Calculations on In3Al2N3As2 (Cm) with PBEsol yield a density of states N(E) averaged over approximately E_F ± 0.2 eV of 0.082 states/eV per atom.